Calculated properties

* oxidation of the Si–Ge bond in the SiGe cluster model SiH2(OH)-GeH3 by ClO⁻ in water, single-step oxidation in 1 M etchant, 3 extra water molecules treated explicitly: PBE0-D3(BJ)/SMD//B3LYP-D4 (remark: this method missed its lab check) Gibbs energy of the reactant complex relative to the separated reactants (25 °C) 13.7 kJ/mol, Gibbs energy of the transition state relative to the separated reactants (Si-O forms, Ge-O forms, Si-Ge breaks and O-Cl breaks, 25 °C) 37.9 kJ/mol, Gibbs energy of the product complex relative to the separated reactants (25 °C) -408.3 kJ/mol
* aqueous cleavage of the Ge-O bond of Ge(GeH3)2(OH)-OGeH3 (a cluster model of germanium's native oxide) by water, direct reaction in pure water with 3 more waters included explicitly, no intermediate adduct: r²SCAN-D4/SMD//B3LYP-D4 (remark: this method missed its lab check) Gibbs energy of the reactant complex relative to the separated reactants (25 °C) 5.4 kJ/mol, Gibbs energy of the transition state relative to the separated reactants (Ge-O forms, Ge-O breaks and 2 H transfers, 25 °C) 80.0 kJ/mol, Gibbs energy of the product complex relative to the separated reactants (25 °C) 13.2 kJ/mol
* the aqueous oxidation of the Ga-P bond of Ga(OH)2(H2O)-PH2 (a cluster model of GaP) by H2O2, 1 further explicit water, etchant at 1 mol/L, multistep oxidation: DLPNO-CCSD(T)/CBS//B3LYP-D4 plus ωB97M-V/SMD solvation (remark: this method missed its lab check; includes the metal's uptake of water; the metal may hold too few waters) Gibbs energy of the reactant complex relative to the separated reactants (25 °C) 8.7 kJ/mol, Gibbs energy of the first transition state relative to the separated reactants (Ga-O forms, 25 °C) 36.6 kJ/mol, Gibbs energy of the first intermediate relative to the separated reactants (with the bond whole and a new group other than water on the metal, 25 °C) 25.9 kJ/mol, Gibbs energy of the second transition state relative to the separated reactants (3 H transfers, 25 °C) 82.9 kJ/mol, Gibbs energy of the second intermediate relative to the separated reactants (with the bond whole and a new group other than water on the metal, 25 °C) 31.3 kJ/mol, Gibbs energy of the third transition state relative to the separated reactants (P-O forms, Ga-P breaks, O-O breaks and H transfer, 25 °C) 85.3 kJ/mol
* aqueous cleavage of the Ge-Ge bond of GeH2-Ge on an edge of a ten-atom cage cut from germanium and capped with H, as on a (100) face (a cluster model of germanium) by HF2⁻, extra explicit H2O: 3, etchant: 1 mol/L, pathway: direct, no adduct: ωB97M-V/SMD//B3LYP-D4 (remark: this method missed its lab check) Gibbs energy of the reactant complex relative to the separated reactants (25 °C) 24.1 kJ/mol, Gibbs energy of the intermediate relative to the separated reactants (with the bond broken and a new group on the center, 25 °C) 127.8 kJ/mol, Gibbs energy of the second transition state relative to the separated reactants (H transfer, 25 °C) 134.1 kJ/mol, Gibbs energy of the product complex relative to the separated reactants (25 °C) 36.7 kJ/mol
* Ge–Ge bond cleavage in GeH(GeH3)2-GeH3 (Ge cluster model) by H2O, assisted by NH3, in aqueous solution, extra explicit H2O: 3, etchant: 1 mol/L, pathway: direct, no adduct: ωB97M-V/SMD//B3LYP-D4 (remark: this method missed its lab check) Gibbs energy of the reactant complex relative to the separated reactants (25 °C) 25.9 kJ/mol, Gibbs energy of the intermediate relative to the separated reactants (with the bond broken and a new group on the center, 25 °C) 123.1 kJ/mol, Gibbs energy of the second transition state relative to the separated reactants (H transfer, 25 °C) 148.2 kJ/mol, Gibbs energy of the product complex relative to the separated reactants (25 °C) 47.8 kJ/mol
* aqueous cleavage of the Si-Ge bond of SiH2-Ge on an edge of a ten-atom cage cut from silicon and capped with H, as on a (100) face, with Si elsewhere (a cluster model of SiGe) by HF, explicit solvation by 3 further H2O, 1 mol dm⁻³ etchant, by an associative mechanism: PBE0-D3(BJ)/SMD//B3LYP-D4 (remark: this method missed its lab check) Gibbs energy of the reactant complex relative to the separated reactants (25 °C) 25.2 kJ/mol, Gibbs energy of the first transition state relative to the separated reactants (Si-F forms and H transfer, 25 °C) 76.9 kJ/mol, Gibbs energy of the first intermediate relative to the separated reactants (adduct, 25 °C) 71.7 kJ/mol, Gibbs energy of the second intermediate relative to the separated reactants (with the bond broken and a new group on the center, 25 °C) 80.3 kJ/mol, Gibbs energy of the third transition state relative to the separated reactants (2 H transfers, 25 °C) 80.7 kJ/mol, Gibbs energy of the product complex relative to the separated reactants (25 °C) 4.9 kJ/mol
* the aqueous cleavage of the Zn-Te bond of Zn(OH)(H2O)2-TeH (a cluster model of ZnTe) by HCl, 3 further explicit waters, etchant at 1 mol/L, its parts already together, a path on which the metal first binds the new group: ωB97M-V/SMD//B3LYP-D4 (remark: this method missed its lab check; includes the metal's uptake of water; the metal may hold too few waters) Gibbs energy of the reactant complex relative to the separated reactants (25 °C) -60.5 kJ/mol, Gibbs energy of the first transition state relative to the separated reactants (Zn-Cl forms, 25 °C) -46.6 kJ/mol, Gibbs energy of the intermediate relative to the separated reactants (with the bond whole and a new group other than water on the metal, 25 °C) -79.4 kJ/mol, Gibbs energy of the product complex relative to the separated reactants (25 °C) -47.1 kJ/mol
* H3O⁺-driven hydrolytic Si–C bond breaking in aqueous solution for SiF3–C2H5, a cluster model of an unexposed or plasma-treated low-k film, explicit solvation by 3 further H2O, 1 mol dm⁻³ etchant, by an associative mechanism: LC-ωPBE-D3(BJ)/SMD//B3LYP-D4 (remark: this method missed its lab check; probably too high, as the hydronium must stay beside the bond) Gibbs energy of the reactant complex relative to the separated reactants (25 °C) 37.6 kJ/mol, Gibbs energy of the intermediate relative to the separated reactants (adduct, 25 °C) 69.8 kJ/mol, Gibbs energy of the second transition state relative to the separated reactants (Si-O forms, Si-C breaks and 3 H transfers, 25 °C) 179.7 kJ/mol, Gibbs energy of the product complex relative to the separated reactants (25 °C) -25.7 kJ/mol
* aqueous PAA + HF oxidation of the Si–Ge bond of SiH(GeH3)(OH)–GeH3, a SiGe cluster model, 3 extra explicit H2O, preassociated etchant at 1 mol/L, multistep oxidation: r²SCAN-D4/SMD//B3LYP-D4 (remark: this method missed its lab check) Gibbs energy of the reactant complex relative to the separated reactants (25 °C) 15.8 kJ/mol, Gibbs energy of the first transition state relative to the separated reactants (Si-O forms and H transfer, 25 °C) 60.6 kJ/mol, Gibbs energy of the intermediate relative to the separated reactants (adduct, 25 °C) 51.1 kJ/mol, Gibbs energy of the second transition state relative to the separated reactants (Ge-O forms, Si-Ge breaks, O-O breaks and 2 H transfers, 25 °C) 41.1 kJ/mol, Gibbs energy of the product complex relative to the separated reactants (25 °C) -430.6 kJ/mol
* aqueous cleavage of the Si-Ge bond of Si(OH)2-Ge on an edge of a ten-atom cage cut from silicon and capped with H, as on a (100) face, with Si elsewhere (a cluster model of SiGe) by OH⁻, explicit solvation by 3 further H2O, 1 mol dm⁻³ etchant, by an associative mechanism: ωB97M-V/SMD//B3LYP-D4 (remark: this method missed its lab check) Gibbs energy of the reactant complex relative to the separated reactants (25 °C) -25.1 kJ/mol, Gibbs energy of the first transition state relative to the separated reactants (Si-O forms, 25 °C) 35.2 kJ/mol, Gibbs energy of the first intermediate relative to the separated reactants (adduct, 25 °C) -11.2 kJ/mol, Gibbs energy of the second intermediate relative to the separated reactants (with the bond broken and a new group on the center, 25 °C) -60.1 kJ/mol, Gibbs energy of the third transition state relative to the separated reactants (H transfer, 25 °C) -29.8 kJ/mol, Gibbs energy of the product complex relative to the separated reactants (25 °C) -95.5 kJ/mol
* the aqueous cleavage of the In-As bond of In(OH)2(H2O)-AsH2 (a cluster model of InAs) by OH⁻, 1 further explicit water, etchant at 1 mol/L, hydrolysis: ωB97M-V/SMD//B3LYP-D4 (remark: this method missed its lab check; includes the metal's uptake of water; the metal may hold too few waters; with so few waters the separated reactants lie too high, so the etchant seems too reactive) Gibbs energy of the reactant complex relative to the separated reactants (25 °C) -50.5 kJ/mol, Gibbs energy of the first transition state relative to the separated reactants (In-As breaks, 25 °C) 53.1 kJ/mol, Gibbs energy of the intermediate relative to the separated reactants (with the bond broken and no new group other than water on the metal, 25 °C) 45.3 kJ/mol, Gibbs energy of the second transition state relative to the separated reactants (H transfer, 25 °C) 56.9 kJ/mol, Gibbs energy of the product complex relative to the separated reactants (25 °C) -7.0 kJ/mol
* aqueous cleavage of the Si-H bond of Si(OSiH3)(SiH3)2-H (a cluster model of silicon's native oxide) by acid hydrolysis with H3O⁺, extra explicit H2O: 3, etchant: 1 mol/L, pathway: direct, no adduct: DLPNO-CCSD(T)/CBS//B3LYP-D4 plus ωB97M-V/SMD solvation (remark: this method missed its lab check; probably too high, as the hydronium must stay beside the bond) Gibbs energy of the reactant complex relative to the separated reactants (25 °C) 44.7 kJ/mol, Gibbs energy of the product complex relative to the separated reactants (25 °C) -19.7 kJ/mol
* Si(SiH3)F2-H + CH3COOOH + HF reaction in water oxidizing the Si-H bond (silicon cluster model), 3 extra explicit H2O, preassociated etchant at 1 mol/L, multistep oxidation: ωB97M-V/C-PCM//B3LYP-D4 (remark: this method missed its lab check) Gibbs energy of the reactant complex relative to the separated reactants (25 °C) 18.8 kJ/mol, Gibbs energy of the intermediate relative to the separated reactants (adduct, 25 °C) 47.6 kJ/mol, Gibbs energy of the second transition state relative to the separated reactants (H-O forms, Si-H breaks, O-O breaks and H transfer, 25 °C) 88.1 kJ/mol, Gibbs energy of the product complex relative to the separated reactants (25 °C) -439.0 kJ/mol
* Ge–O bond cleavage of the Ge(GeH3)2(OH)–OGeH3 cluster (native GeOx model) by HF2⁻ in water, explicit solvation by 3 further H2O, 1 mol dm⁻³ etchant, by an associative mechanism: LC-ωPBE-D3(BJ)/SMD//B3LYP-D4 (remark: this method missed its lab check) Gibbs energy of the reactant complex relative to the separated reactants (25 °C) 21.5 kJ/mol, Gibbs energy of the first transition state relative to the separated reactants (Ge-F forms and H transfer, 25 °C) 45.0 kJ/mol, Gibbs energy of the intermediate relative to the separated reactants (adduct, 25 °C) 36.4 kJ/mol, Gibbs energy of the product complex relative to the separated reactants (25 °C) 30.3 kJ/mol
* aqueous-phase Ti–O bond scission by HF + H3O⁺ in the TiO2 model cluster Ti(OH)F2-OTi(OH)3, explicit solvation by 3 extra waters, 1 molar etchant in preassociated form, bond from metal to entering group formed first: r²SCAN-D4/SMD//B3LYP-D4 (remark: this method missed its lab check; includes the metal's uptake of water; the metal may hold too few waters; forms with a further bridge, which can be much lower, were left out) Gibbs energy of the reactant complex relative to the separated reactants (25 °C) -43.1 kJ/mol, Gibbs energy of the first transition state relative to the separated reactants (Ti-F forms and H transfer, 25 °C) -19.5 kJ/mol, Gibbs energy of the first intermediate relative to the separated reactants (with the bond whole and a new group other than water on the metal, 25 °C) -79.1 kJ/mol, Gibbs energy of the second transition state relative to the separated reactants (2 H transfers, 25 °C) -44.1 kJ/mol, Gibbs energy of the second intermediate relative to the separated reactants (with the bond whole and a new group other than water on the metal, 25 °C) -52.1 kJ/mol, Gibbs energy of the third transition state relative to the separated reactants (Ti-O breaks, 25 °C) -23.6 kJ/mol
* oxidation by aqueous HO2⁻ of the Ge–Ge bond in germanium modeled as a GeH2(GeH3)–GeH3 cluster, single-step oxidation in 1 M etchant, 2 extra water molecules treated explicitly: ωB97M-V/C-PCM//B3LYP-D4 (remark: this method missed its lab check) Gibbs energy of the reactant complex relative to the separated reactants (25 °C) 40.0 kJ/mol, Gibbs energy of the transition state relative to the separated reactants (2 Ge-O bonds form, Ge-Ge breaks, O-O breaks and H transfer, 25 °C) 110.7 kJ/mol, Gibbs energy of the product complex relative to the separated reactants (25 °C) -317.0 kJ/mol
* bond-breaking attack by aqueous F⁻, with NH4⁺ present, on the Si–O bond of the low-k SiOCH model cluster Si(OSiH3)(CH3)2–OSiH3, reactants plus 3 explicit H2O, preformed etchant complex conc. 1 M, associative mechanism: PBE0-D3(BJ)/SMD//B3LYP-D4 (remark: this method missed its lab check) Gibbs energy of the reactant complex relative to the separated reactants (25 °C) 33.5 kJ/mol, Gibbs energy of the first transition state relative to the separated reactants (Si-F forms, 25 °C) 70.2 kJ/mol, Gibbs energy of the intermediate relative to the separated reactants (adduct, 25 °C) 68.4 kJ/mol, Gibbs energy of the second transition state relative to the separated reactants (Si-O breaks, 25 °C) 80.8 kJ/mol, Gibbs energy of the product complex relative to the separated reactants (25 °C) 51.3 kJ/mol
* aqueous-phase silicon–oxygen bond scission by OH⁻ in silicon oxynitride modeled as the Si(OH)3-OSi(NH2)3 cluster, explicit solvation by 3 further H2O, 1 mol dm⁻³ etchant, by an associative mechanism: r²SCAN-D4/SMD//B3LYP-D4 (remark: this method missed its lab check) Gibbs energy of the reactant complex relative to the separated reactants (25 °C) -17.2 kJ/mol, Gibbs energy of the first transition state relative to the separated reactants (Si-O forms, 25 °C) 44.6 kJ/mol, Gibbs energy of the intermediate relative to the separated reactants (adduct, 25 °C) 14.0 kJ/mol, Gibbs energy of the second transition state relative to the separated reactants (Si-O breaks, 25 °C) 26.7 kJ/mol, Gibbs energy of the product complex relative to the separated reactants (25 °C) -17.4 kJ/mol
* reaction of the F⁻ anion with SiF3–OSiH3 (model compound for SiO2) that cleaves the Si–O linkage in water, no further explicit solvent waters, etchant at 1 M, associative pathway: ωB97M-V/SMD//B3LYP-D4 (remark: this method missed its lab check; with so few waters the separated reactants lie too high, so the etchant seems too reactive) Gibbs energy of the reactant complex relative to the separated reactants (25 °C) 16.3 kJ/mol, Gibbs energy of the intermediate relative to the separated reactants (adduct, 25 °C) -114.6 kJ/mol, Gibbs energy of the product complex relative to the separated reactants (25 °C) 33.0 kJ/mol
* hydrolysis of the Si–N bond in the silicon nitride cluster model Si(NH2)2(OH)-NHSiH3 by water in aqueous solution, associative reaction in pure water with 6 more waters included explicitly: PBE0-D3(BJ)/SMD//B3LYP-D4 (remark: this method missed its lab check) Gibbs energy of the reactant complex relative to the separated reactants (25 °C) 2.5 kJ/mol, Gibbs energy of the first intermediate relative to the separated reactants (adduct, 25 °C) 39.7 kJ/mol, Gibbs energy of the second intermediate relative to the separated reactants (adduct, 25 °C) 36.8 kJ/mol, Gibbs energy of the third intermediate relative to the separated reactants (adduct, 25 °C) -13.2 kJ/mol, Gibbs energy of the fourth transition state relative to the separated reactants (H transfer, 25 °C) 17.9 kJ/mol, Gibbs energy of the fourth intermediate relative to the separated reactants (adduct, 25 °C) 15.0 kJ/mol
* the aqueous cleavage of the In-O bond of InCl2(H2O)-OIn(OH)2(H2O) (a cluster model of In2O3) by HF, 3 further explicit waters, etchant at 1 mol/L, a path on which the metal first binds the new group: PBE0-D3(BJ)/SMD//B3LYP-D4 (remark: this method missed its lab check; includes the metal's uptake of water; the metal may hold too few waters; forms with a further bridge, which can be much lower, were left out) Gibbs energy of the reactant complex relative to the separated reactants (25 °C) -40.1 kJ/mol, Gibbs energy of the first transition state relative to the separated reactants (In-F forms, 25 °C) -12.5 kJ/mol, Gibbs energy of the intermediate relative to the separated reactants (with the bond whole and a new group other than water on the metal, 25 °C) -50.6 kJ/mol, Gibbs energy of the second transition state relative to the separated reactants (In-O breaks, 25 °C) -21.9 kJ/mol, Gibbs energy of the product complex relative to the separated reactants (25 °C) -35.1 kJ/mol
* Ga-O bond breaking by HF(aq) in Ga2O3 modeled as a GaCl2(H2O)-OGa(OH)2(H2O) cluster, with 3 extra explicit water molecules and 1 M etchant, route where the new group first attaches to the metal: PBE0-D3(BJ)/SMD//B3LYP-D4 (remark: this method missed its lab check; includes the metal's uptake of water; the metal may hold too few waters; forms with a further bridge, which can be much lower, were left out) Gibbs energy of the reactant complex relative to the separated reactants (25 °C) 1.7 kJ/mol, Gibbs energy of the first transition state relative to the separated reactants (Ga-F forms, 25 °C) 25.7 kJ/mol, Gibbs energy of the intermediate relative to the separated reactants (with the bond whole and a new group other than water on the metal, 25 °C) -22.7 kJ/mol, Gibbs energy of the second transition state relative to the separated reactants (Ga-O breaks, 25 °C) 13.7 kJ/mol, Gibbs energy of the product complex relative to the separated reactants (25 °C) -12.4 kJ/mol
* aqueous cleavage of the Si-B bond of SiF3-BH3⁻ (a cluster model of boron-doped silicon) by F⁻, explicit solvation by 3 further H2O, 1 mol dm⁻³ etchant, by an associative mechanism: LC-ωPBE-D3(BJ)/SMD//B3LYP-D4 (remark: this method missed its lab check; continuum solvation is poor at so high a charge) Gibbs energy of the reactant complex relative to the separated reactants (25 °C) 46.9 kJ/mol, Gibbs energy of the first transition state relative to the separated reactants (Si-O forms and H transfer, 25 °C) 100.5 kJ/mol, Gibbs energy of the first intermediate relative to the separated reactants (adduct, 25 °C) 92.8 kJ/mol, Gibbs energy of the second transition state relative to the separated reactants (H transfer, 25 °C) 136.7 kJ/mol, Gibbs energy of the second intermediate relative to the separated reactants (adduct, 25 °C) 22.1 kJ/mol, Gibbs energy of the third transition state relative to the separated reactants (Si-F forms and Si-B breaks, 25 °C) 76.7 kJ/mol
* aqueous cleavage of the Si-Si bond of SiH3-SiH3 (a cluster model of silicon) by F⁻, cluster-continuum, 1 added explicit waters, etchant at 1 M, addition–elimination via an adduct: DLPNO-CCSD(T)/CBS//B3LYP-D4 plus ωB97M-V/SMD solvation (remark: this method missed its lab check; with so few waters the separated reactants lie too high, so the etchant seems too reactive) Gibbs energy of the reactant complex relative to the separated reactants (25 °C) 25.2 kJ/mol, Gibbs energy of the first intermediate relative to the separated reactants (adduct, 25 °C) 19.4 kJ/mol, Gibbs energy of the second intermediate relative to the separated reactants (with the bond broken and a new group on the center, 25 °C) 42.6 kJ/mol, Gibbs energy of the third intermediate relative to the separated reactants (with the bond broken and a new group on the center, 25 °C) 42.9 kJ/mol, Gibbs energy of the fourth transition state relative to the separated reactants (H transfer, 25 °C) 49.7 kJ/mol, Gibbs energy of the product complex relative to the separated reactants (25 °C) -64.9 kJ/mol